Calculated properties

| compound | space group | method | shear elastic modulus [GPa] | elastic modulus [GPa] |
|---|---|---|---|---|
| manganese zinc carbide (Mn2ZnC) | P4/nmm, No. 129 | r²SCAN | 83 | 205 |
| titanium niobium sulfide (TiNb3S6) | Cmc2_1, No. 36 | PBEsol | 68 | 164 |
| FeVB2O6 | P2_1/c, No. 14 | r2SCAN+U | 101 | 258 |
| tantalum manganese iron silicide (Ta2Mn2Fe2Si5) | Ibam, No. 72 | r²SCAN | 107 | 267 |
| Pd3Te2 | P21/m | r²SCAN | 22 | 58 |
| ScCo2Tl intermetallic | Pmma, No. 51 | PBEsol | 47 | 122 |
| Ti2Ta4VCr11 intermetallic | P-3m1, No. 164 | r²SCAN | 93 | 247 |
| vanadium cobalt boride (VCoB4) | P6/mmm, No. 191 | r²SCAN | 170 | 426 |
| MoSiO5 | P4/n | r2SCAN+rVV10 | 51 | 115 |
| CrS | P63/mmc | r²SCAN | 26 | 70 |
| BaV6O16 | P-1 | r2SCAN+U | 21 | 54 |
| Mn4GaGe | P2/m | r²SCAN | 48 | 121 |